compound	system	theory	remark	Zn–H–Zn bond angle [degrees]
ZnSe	H_i, charge -1, C2v symmetry, atom: the defect's H, with 2 Zn as neighbours	DFT-r2SCAN	the structure may be metastable in r2SCAN	115